GGA-PBEsol run on Ag2BaGeSe3S [Cm, #8], (010) biaxial strain, ε = -0.75% finished: volume = 24.8 Å³ per atom